Simulation summary

dipolar dissociation (DD) channel e⁻ + MoCl5(AsH3) → Cl⁻ + [MoCl4(AsH3)]⁺ + e⁻ (gas phase) / r2SCAN-D4//ωB97X-D3(BJ) (remark: not checked against measurements) / thermochemical threshold at 0 K: 6.62 eV
Ruddlesden-Popper Sr3Sn2O7, stress-free / LDA (remark: not checked against measurements) / energy relative to 2 perovskite SrSnO3 + 1 rock-salt SrO: -95.5 meV per formula unit
freestanding TiO2 thin film with (110) surfaces and 4 cation layers derived from the orthorhombic α-PbO2-type structure (Pbcn), hkl relative to a 4.5 Å × 5.5 Å × 4.9 Å cell, unpassivated / one-shot HSE06 on r2SCAN+rVV10 orbitals and geometries (remark: not checked against measurements; one-shot gaps come out too wide in this compound; the k-mesh can miss a band edge) / electron affinity averaged over both surfaces: 3.67 eV / calculated bandgap energy (counting any surface states): 4.55 eV
β-Si3N4(0001) with 6.0 F and 6.0 NH per nm², C atom (in C4H12HfO4; bonded to 3 H and O; C-O 1.45 Å) of reacted Hf(OMe)4 (turned into C4H12FHfO4 (with F from the slab, on Si)), 0.67 nm⁻² coverage / PBEsol ΔSCF on r2SCAN+rVV10 geometries (remark: not checked against measurements; other products may be lower) / C 1s binding energy shift relative to C bonded to 3 H and O in gas-phase Hf(OMe)4: -0.16 eV
N2 adsorbed on bare Si(100), with buckled dimers (p(2×2)), coverage 0.85 per nm², intact / rev-vdW-DF2//r2SCAN+rVV10 (remark: the same calculation in r2SCAN+rVV10 missed its lab check) / adsorption energy (negative if bound): -0.19 eV
gaseous AuF3⁺, doublet, cation of: gold trifluoride / ωB97X-D3(BJ) / stockholder (Hirshfeld) charge on Au: 1.17 e / Hirshfeld q_min(F): -0.06 e / most positive fluorine Hirshfeld atomic charge: -0.05 e / Hirshfeld atomic spin population of gold: 0.40 / lowest Hirshfeld spin population on a single F atom: -0.03 / maximum Hirshfeld net spin (α − β) at any one fluorine centre: 0.32
ring opening of adsorbed cyclo[CCHCHCHCHCH] to adsorbed CHCHCHCHCHC on the mixed N/Ti-terminated TiN(100) surface / optB88-vdW//rev-vdW-DF2 (remark: not checked against measurements) / reaction energy with each species adsorbed separately: 1.91 eV
indium cluster (n = 6) on a monolayer MoS2 support, not reacted with the substrate / HSE06+D3(BJ)//r2SCAN+rVV10 (remark: the same calculation in r2SCAN+rVV10 missed its lab check; a larger cell may hold a lower, longer shape) / energy of the heaped or upright form less the flat-lying form: 0.34 eV
gas-phase ion-pair formation e⁻ + SiCl(NHMe) → SiCl⁻ + NHMe⁺ (rearranged) + e⁻ / ωB97M-V//ωB97X-D3(BJ) (remark: not checked against measurements) / thermochemical threshold at 0 K: 9.17 eV
amorphous indium gallium zinc oxide with an atomic ratio of In:Ga:Zn = 5:1:3, In atom (with a share of the trapped electrons; neighbours O at 2.07, 2.18, 2.29 and 2.46 Å; nearest metal In at 2.87 Å; 3.53 Å from the defect) at interstitial H (charge -1; as a hydroxyl; nearest metals Zn at 2.6 Å, In at 2.8 Å, In at 2.9 Å, In at 3.1 Å and In at 3.1 Å) / r²SCAN (remark: a learned potential made the glass; metals trap two of the electrons, and in HSE06 such forms are almost never as stable as charge +1; includes a lasting rearrangement of the glass) / ns(defect) − ns(no defect) within the same atom's sphere: 0.11
single K atom on suspended single-layer 1T-HfS2 with one V_S in the top face / r2SCAN+rVV10 (remark: this method missed its lab check; a site away from the opening is lower) / E_sheet + E_free atom − E_sheet+atom at the most stable site: 2.58 eV / adsorption energy at the most stable site relative to bulk K, negative if more stable than the bulk: -1.66 eV / energy at the most stable site relative to an adatom on the pristine sheet: 0.22 eV
Sb_4 on monolayer h-BN, lowest-energy geometry found, no chemical reaction with the support / HSE06+D3(BJ)//r2SCAN+rVV10 (remark: the same calculation in r2SCAN+rVV10 missed its lab check) / binding energy per atom relative to isolated adatoms (positive = bound): 2.21 eV / per-atom atomization energy of the supported cluster, to free atoms and the bare surface: 2.46 eV / E_frag (2 + 2 atoms, fragments adsorbed): 3.33 eV
Si–N bond cleavage in the silicon nitride cluster model Si(NH2)3-N(SiH3)2 by HF with acetic acid in aqueous solution, with 3 extra water molecules treated explicitly, 1 mol L⁻¹ preassembled etchant, via an associative pathway / ωB97M-V/SMD//B3LYP-D4 (remark: this method missed its lab check; in ωB97M-V/SMD it lies below a neighboring minimum, so is no barrier from that side) / relative Gibbs energy of TS2 (hydrogen transfer, 25 °C, separated reactants as zero): -48.4 kJ mol⁻¹ / G_rel of the 4th TS (H transfer, 25 °C, zero at separated reactants): -56.5 kJ mol⁻¹
gas-phase reaction AlMe(OMe)2 → AlMe(OMe) + OMe / CCSD(T)//PBE0-D3(BJ) (remark: not checked against measurements) / bond-breaking enthalpy at 298 K: 485.6 kJ mol⁻¹
added Ru atom in borophosphosilicate glass, 3 B + 2 P per 14 Si, mean of per-cell minimum-energy sites / DD-PBE0 on r2SCAN geometries (remark: not checked against measurements; the glass is a bond-switching model) / trap level Et − Ev (+3/+2): 1.02 eV / trap level Et − Ev (+2/+1): 4.22 eV / trap level Et − Ev (+1/0): 6.58 eV / trap level Et − Ev (0/-1): 7.02 eV
amorphous Al2O3 film surface with an areal OH density of 7.2/nm², reaction O-H* + MoO2Cl2 → O-MoO2Cl* + HCl at a full inhibitor layer of butylamine (bound by BuNH2 + OH* → C4H10N* + H2O; 3.6 per nm²), less one molecule per cell,, lateral cell area 1.11 nm², under 10 Pa of gas / transition-state theory on rev-vdW-DF2//r2SCAN+rVV10 (remark: not checked against measurements; an unconfirmed saddle; one patch of a glass that a learned potential made; the separated products may be too high; the slab has a lower form; with estimated vibrations) / log10 of the net turnover frequency in s⁻¹ at 250 °C, neglecting competing reactions: 3.0 / log10 of the net turnover frequency in s⁻¹ at 400 °C, neglecting competing reactions: 2.2 / log10 of the net turnover frequency in s⁻¹ at 550 °C, neglecting competing reactions: 1.7